[r2SCAN+U+rVV10] MnFeO2(OH) (Cmc21): density = 4.63 g/cm³, energy above competing phases = 63 meV/atom